Crystal; System; Theory; r(Fe-N), bond formed, in the product geometry [Å]
β-Si3N4(0001) with 6.0 NH2 and 6.0 NH per nm²; "reaction N-H* + Fe(iPr-amd)2 → N-Fe(iPr-amd)* + HiPr-amd (first ligand exchange; iPr-amd = N,N'-diisopropylacetamidinato), 1.50 nm² cell"; r2SCAN+rVV10; 1.97